[r2SCAN+rVV10] a shorted capacitor of polar (Pca21) Hf0.5Zr0.5O2 (001) between Mo(110) electrodes, 8 cation planes thick, ordered alloy, bcc Mo strained to fit the film, single domain, polarization counted from cubic fluorite, with Ge in place of all the outermost cations at its top interface, polarized toward the top interface, planes counted from the interface that the polarization points away from (remark: not checked against measurements; an interface reacted): LDOS at E_F (cation plane 7) = 0.016 per eV per cation, LDOS at E_F (cation plane 8) = 0.080 per eV per cation